Calculated properties

Compound; Theory; Remark; Refractive index at 633 nm
amorphous B63H27Si10 at 2.203 g/cm³; r2SCAN with HSE06's shift; "a learned potential made the glass; this method failed a lab check: refractive index"; 3.250
amorphous Si44H31N25 at 2.262 g/cm³; r2SCAN with HSE06's shift; "a learned potential made the glass; this method failed a lab check: refractive index"; 2.684
melt-quenched amorphous Sn0.54In0.37Mg0.09O1.725; r2SCAN with HSE06's shift; a learned potential made the glass; 2.087
amorphous Sn65In21Hf14 oxide; r2SCAN with HSE06's shift; a learned potential made the glass; 2.086
melt-quenched amorphous B-Si-H-N (28 at.% Si, 20 at.% H and 6 at.% N, balance B, ρ = 1.614 g/cm³); r2SCAN with HSE06's shift; "a learned potential made the glass; this method failed a lab check: refractive index"; 2.671
melt-quenched amorphous In0.79Zn0.15Mg0.06O1.39; r2SCAN with HSE06's shift; a learned potential made the glass; 2.136
amorphous Sn55In19Si18Al8 oxide; r2SCAN with HSE06's shift; a learned potential made the glass; 1.958
melt-quenched amorphous Sn0.46Ga0.35In0.19Ox; r2SCAN with HSE06's shift; a learned potential made the glass; 2.038
melt-quenched amorphous In0.41Sn0.39Si0.2O1.795; r2SCAN with HSE06's shift; a learned potential made the glass; 1.961
melt-quenched amorphous In0.57Zn0.35W0.08O1.445; r2SCAN with HSE06's shift; a learned potential made the glass; 2.125
melt-quenched amorphous In0.79Ga0.16Si0.05O1.53; r2SCAN with HSE06's shift; a learned potential made the glass; 2.072
melt-quenched amorphous Zn0.79Ga0.21O1.1; r2SCAN with HSE06's shift; a learned potential made the glass; 2.003
melt-quenched amorphous Zn0.55Ga0.32In0.13Ox; r2SCAN with HSE06's shift; a learned potential made the glass; 2.013
melt-quenched amorphous Si–C–N (40 at.% Si, 5 at.% C and 55 at.% N, ρ = 2.630 g/cm³); r2SCAN with HSE06's shift; "a learned potential made the glass; this method failed a lab check: refractive index"; 2.052
amorphous Sn66Al21Si13 oxide; r2SCAN with HSE06's shift; a learned potential made the glass; 1.958
melt-quenched amorphous Si0.42N0.22O0.1H0.26 (ρ = 2.131 g/cm³); r2SCAN with HSE06's shift; "a learned potential made the glass; this method failed a lab check: refractive index"; 2.319